DFT results

Li2CdSiSeTe3 in Cm, No. 8
functional: SevenNet-l3i5 (machine-learned potential)
Voigt–Reuss–Hill shear modulus: 11.22 GPa
Hill-averaged Young's modulus: 29.58 GPa
νH: 0.318
longitudinal sound speed in the polycrystalline material: 3.098 km s⁻¹
polycrystalline shear wave velocity: 1.602 km s⁻¹
θD from elastic constants: 173.3 K